| Compound | Symmetry | Functional | Result |
|---|---|---|---|
| RuPd3Ge4 | Pm | r²SCAN | average nearest-neighbor distance around Ge (CN = 8) 2.641 Å |
| RuPd3SiGe3 | Pm | r²SCAN | average nearest-neighbor distance around Ge (CN = 8) 2.629 Å; average nearest-neighbor distance around Si (CN = 8) 2.602 Å |